Simulation summary

Compound & Space group & Case & Functional & Result \\
\hline
BiSb2GaSe6 & - & V_Sb^0 (5-fold site) in a sheet, calculated in a cell of 20 atoms & HSEsol & calculated gap between filled and empty levels 0.784 eV; net spin moment of the cell 1 μB; largest spin moment on one atom 0.311 μB \\
Cs3H2Br & #164 & V_Cs^0 (next to 6 H), calculated in a cell of 24 atoms & DD-r²SCANH & calculated gap between filled and empty levels 0.000 eV; net spin moment of the cell 1 μB; largest spin moment on one atom 0.077 μB \\
Rb2OsF2Cl4 & C2/m & neutral Rb vacancy, 36-atom cell & HLE16 & calculated gap between filled and empty levels 0.000 eV \\
Cu2ZnSiSe2Te2 & #42 & V_Zn^0, calculated in a cell of 32 atoms & GGA-PBEsol & calculated gap between filled and empty levels 0.000 eV \\